Calculated properties

* ordered Sn0.5Ge0.5Pb2 (space group Cm): PET-OMAD-S (machine-learned potential) E_f 0.22 eV/atom
* rhombohedral S (space group R-3), at 1.5 GPa: rev-vdW-DF2 electron effective mass 0.65 m0
* HgGaCl4 (space group P-1): GW (G0W0 from r2SCAN) calculated band gap 5.19 eV
* Hf2PtS6 (space group P-3m1): r2SCAN+rVV10 orientationally averaged effective hole mass (harmonic average) 0.959 m0
* InSeO3H (space group P-1), on the lattice of InSeO3F: PBEsol calculated band gap 2.34 eV
* Ag2Cu5 (space group I4/mmm), started as Immm: BEEF-vdW DOS near EF (about ±0.2 eV) 0.294 states/eV per atom
* Ag2ZnSnSTe3 (space group Cm), +2% biaxial strain in the (001) plane, other dimensions held: PET-MAD-S 1.6+D3(BJ) (machine-learned potential) E_strained − E_unstrained 6.914 meV per atom, mean in-plane stress σ∥ (positive = tensile) 1.815 GPa
* Fe4PdAl5 (space group P4/mmm): PET-OMat-S (machine-learned potential) volume 12.3 Å³ per atom
* Ca3FeN3 (space group Cmcm): PBEsol volume 14.7 Å³ per atom
* Fe2WCSn (space group P4/mmm), +2% biaxial strain in the (001) plane: optB86b-vdW+SOC DOS near EF (about ±0.2 eV) 0.655 states/eV per atom, maximum spin magnetic moment on a single atom 1.831 Bohr magnetons, highest atom-resolved orbital moment mL in absolute value 0.079 Bohr magnetons
* La6O6SeS2 (space group P-31m): PBEsol orientationally averaged effective hole mass (harmonic average) 1.266 m0
* CuAg (space group Pmma): MACE-MPA-0 (machine-learned potential) (remark: without LO-TO splitting) highest optical phonon frequency at Γ 181 cm⁻¹
* K3SeO4F (space group P-43m): PBEsol volume 18.5 Å³ per atom
* WFeNi6 (space group P4/mmm), at 5 GPa: r2SCAN net spin moment 0.69 Bohr magnetons per atom
* BaPb2Te3 (space group P-3m1), +0.5% biaxial strain in the (0001) plane: AM05 volume 36.8 Å³ per atom
* InGeS3 (space group P-31m): LDA calculated band gap 0.91 eV
* ordered Zr0.75Hf0.25O2 (space group Pmm2): HSE06@PBE calculated direct gap Eg,dir 6.282 eV
* K2Cu2STe (space group Amm2): LDA E_f -0.62 eV/atom
* ordered MnAl0.5Ga0.5 (space group P4/mmm): HSE06 (remark: doubtful) incompressibility 67 GPa
* Sc2GeO4 (space group Fd-3m), at 16 GPa: BEEF-vdW volume 12.3 Å³ per atom
* CI3F3Si (space group C2/m): HSE06+D3 calculated band gap 4.08 eV
* TiZrSnS6 (space group R3): rev-vdW-DF2 E_f -1.16 eV/atom
* MoNi5 (space group P-62m): SevenNet-l3i5 (machine-learned potential) E_f -0.10 eV/atom
* Zr2TaTe6 (space group C2/m): HSE06 (remark: doubtful: it includes the strain energy of another functional's geometry) E_f -0.82 eV/atom
* C4Cl3CoO4Si (space group R3), at 4.5 GPa: HSE06+D3 unit cell dimension a 9.203 Å, lattice parameter c 8.315 Å, density ρ 2.495 g/cc, mean NN distance 1.463 Å, shortest C–X distance (X in the first shell) 1.132 Å, largest C–ligand distance in the first coordination shell 1.140 Å
* In2Ga2PAs3 (space group Cc), P1 order with 58% unlike pairs: HSE03 (remark: doubtful: it includes the strain energy of another functional's geometry) energy relative to the Cmm2 ordering 5.595 meV per atom
* SrCl2 (space group R-3m): HSE06+D3 calculated band gap 6.49 eV; vs experiment: SrCl2 (Fm-3m): band gap 7.5 eV
* Ga3N2As (space group R3): r2SCAN density ρ 5.856 g/cc, mean NN distance 2.049 Å, unit cell dimension a 6.001 Å, lattice parameter c 17.03 Å, average As-site bond length (4 nearest neighbors) 2.329 Å
* CsSbH (space group C2/m): PET-MAD-S 1.6 (machine-learned potential) (remark: without LO-TO splitting) highest optical phonon frequency at Γ 1790 cm⁻¹
* SrMgAg2In2 (space group P-3m1): r2SCAN+SOC volume 24.8 Å³ per atom
* Zr2Nb3CrN6 (space group P3m1), spins alternating (0001) planes: HSE06 DOS near EF (about ±0.4 eV) 0.305 states/eV per atom, maximum spin magnetic moment on a single atom 2.425 Bohr magnetons
* BaCo2Ge (space group P63/mmc), at 1.5 GPa: PBEsol+SOC (remark: doubtful) net spin moment 0.36 Bohr magnetons per atom